Calculated properties

Crystal, Case, Method, Remark, Thermochemical threshold energy at 0 K [eV]
gas-phase dissociative ionization e⁻ + Ge(OH)(iPr-amd) → Ge(iPr-amd)⁺ + OH + 2 e⁻, "iPr-amd: N,N'-diisopropylacetamidinato", PBE0-D3(BJ)//ωB97X-D3(BJ), not checked against measurements, 9.55
gas-phase dissociative electron attachment e⁻ + ZrF3(NMe2) → ZrF2(NMe2) + F⁻, -, CCSD(T)//ωB97X-D3(BJ), not checked against measurements, 3.33
the gas-phase dissociative ionization e⁻ + NiH(iPr-amd) → Ni(iPr-amd) + H⁺ + 2 e⁻, "iPr-amd: N,N'-diisopropylacetamidinato", ωB97M-V//ωB97X-D3(BJ), not checked against measurements, 16.07
gas-phase dissociative ionization e⁻ + AsMe2(OiPr) → AsMe2⁺ + OiPr + 2 e⁻, -, B2GP-PLYP-D3(BJ)//ωB97X-D3(BJ), not checked against measurements, 11.00
gas-phase dissociative ionization e⁻ + CrCp(CO)(NO) → CrCp(CO)⁺ + NO + 2 e⁻, -, r2SCAN-D4//ωB97X-D3(BJ), not checked against measurements, 9.46
the gas-phase dissociative electron attachment e⁻ + ScPhCl2 → ScCl2 + Ph⁻, -, r2SCAN-D4//ωB97X-D3(BJ), not checked against measurements, 2.53
gas-phase dissociative ionization e⁻ + Ti(NMe2) → Ti + NMe2⁺ (rearranged) + 2 e⁻, -, PBE0-D3(BJ)//ωB97X-D3(BJ), not checked against measurements; a ground state's spin is unsure, 8.99
gas-phase ion-pair formation e⁻ + Pt(OH)(hfac) → Pt(OH)⁺ + hfac⁻ + e⁻, hfac: hexafluoroacetylacetonato, PBE0-D3(BJ)//ωB97X-D3(BJ), not checked against measurements, 8.76
gas-phase dissociative ionization e⁻ + HfH(NMe2) → HfH + NMe2⁺ (rearranged) + 2 e⁻, -, CCSD(T)//ωB97X-D3(BJ), not checked against measurements; the spin-orbit correction may lower a closed shell slightly too much, 9.90
Mn(CO)₅⁺ + SiH₃⁻ channel in the electron-impact ion-pair dissociation of gas-phase Mn(SiH₃)(CO)₅, -, r2SCAN-D4//ωB97X-D3(BJ), not checked against measurements; the double hybrid and the other functionals disagree, 9.12
the gas-phase ion-pair formation e⁻ + Mn(SiH3)(CO)4 → Mn(SiH3)(CO)3⁻ + CO⁺ + e⁻, -, r2SCAN-D4//ωB97X-D3(BJ), not checked against measurements; the double hybrid and the other functionals disagree; a ground state's spin is unsure, 13.47
gas-phase dissociative electron attachment e⁻ + SiMe3(CF3) → SiMe2(CF3)⁻ + CH3, -, CCSD(T)//ωB97X-D3(BJ), not checked against measurements, 2.22
gas-phase dissociative ionization e⁻ + Pt(CO)2(NMe3) → Pt(CO)(NMe3)⁺ + CO + 2 e⁻, -, PBE0-D3(BJ)//ωB97X-D3(BJ), not checked against measurements, 8.36
gas-phase dissociative electron attachment e⁻ + As(NH2)(NHtBu)2 → As(NH2)(NHtBu)⁻ + NHtBu, -, ωB97M-V//ωB97X-D3(BJ), not checked against measurements, 2.02
the gas-phase ion-pair formation e⁻ + InH(NMe2)2 → InH(NMe2)⁻ + NMe2⁺ (rearranged) + e⁻, -, ωB97M-V//ωB97X-D3(BJ), not checked against measurements, 6.58
gas-phase dissociative ionization e⁻ + TeH(NHtBu) → Te(NHtBu)⁺ + H + 2 e⁻, -, PBE0-D3(BJ)//ωB97X-D3(BJ), not checked against measurements; a ground state's spin is unsure, 9.91